According to r2SCAN+rVV10, Br2Sn (Pnma, no. 62) (+1.5% axial strain in the [001] direction) has a calculated Eg of 2.70 eV. As measured, unstrained Br2Sn (Pnma) has a band gap of 3.4 eV.
According to GW (G0W0@r2SCAN), Li4Sr4Bi3Sb (I4mm) (+1.5% uniaxial strain along [100]) has a calculated Eg of 1.49 eV.
According to r2SCAN, Cs4ZnCdSb2H2 (Pm) (+1% uniaxial strain along [001], other dimensions held) has a calculated Eg of 1.55 eV.
According to HSE03, C10H7F2N3O (P-1, no. 2) (external pressure of 2 GPa) has a calculated Eg of 3.85 eV.